First-principles data

Compound	Symmetry	Case	Functional	Result
delafossite RhCuO2	-	+1.6% strain applied along the [1-100] axis	DFT (r2SCAN)	strain-induced change in total energy 1.379 meV atom⁻¹; uniaxial stress σ (positive in tension) 2.577 GPa
rhombohedral antimony	No. 166	+1% strain applied along the [11-20] axis	DFT (r2SCAN)	strain-induced change in total energy 0.626 meV atom⁻¹; uniaxial stress σ (positive in tension) 0.613 GPa
O3-ScNaO2	-	(0001)-plane biaxial strain: +4.5%, cell clamped out of plane	DFT (PBEsol)	strain-induced change in total energy 44.96 meV atom⁻¹; mean in-plane stress (negative in compression) 12.88 GPa
half-Heusler titanium cobalt antimonide	-	+2.4% strain applied along the [110] axis	optB88-vdW	strain-induced change in total energy 5.182 meV atom⁻¹; uniaxial stress σ (positive in tension) 4.149 GPa
rhombohedral ordered Sn0.4Ge0.6	No. 166	biaxial ε∥ = -1.6%, (0001) plane	GFN1-xTB (tight binding)	strain-induced change in total energy 4.286 meV atom⁻¹; mean in-plane stress (negative in compression) -1.573 GPa
alpha-copper indium diselenide	-	-3% strain applied along the [001] axis	MACE-MPA-0+D3(BJ) (machine-learned potential)	strain-induced change in total energy 1.959 meV atom⁻¹; uniaxial stress σ (positive in tension) -0.813 GPa
rhombohedral ordered Sn0.75Si0.25O2	No. 148	+3% uniaxial deformation along [11-20], cell otherwise fixed	DFT (PBE)	strain-induced change in total energy 9.963 meV atom⁻¹; uniaxial stress σ (positive in tension) 10.29 GPa
monoclinic lithium metazirconate	No. 15	biaxial ε∥ = +1.5%, (001) plane	MACE-MPA-0+D3(BJ) (machine-learned potential)	strain-induced change in total energy 3.217 meV atom⁻¹; mean in-plane stress (negative in compression) 3.313 GPa
rhombohedral Co3RuSi4	No. 146	biaxial ε∥ = -2%, (0001) plane	MACE-MPA-0 (machine-learned potential)	strain-induced change in total energy 12.17 meV atom⁻¹; mean in-plane stress (negative in compression) -8.777 GPa
monoclinic titanium orthosilicate	No. 5	biaxial ε∥ = -1%, (010) plane	rigid-ion Morse (force field)	strain-induced change in total energy 0.574 meV atom⁻¹; mean in-plane stress (negative in compression) -0.657 GPa
trigonal Al2ScN3	No. 156	(0001)-plane biaxial strain: +2%, cell clamped out of plane	DFT (PBEsol)	strain-induced change in total energy 11.53 meV atom⁻¹; mean in-plane stress (negative in compression) 7.767 GPa
orthorhombic Ga4CoTh	No. 63	-3% strain applied along the [001] axis	r2SCAN+SOC	strain-induced change in total energy 6.103 meV atom⁻¹; uniaxial stress σ (positive in tension) -3.882 GPa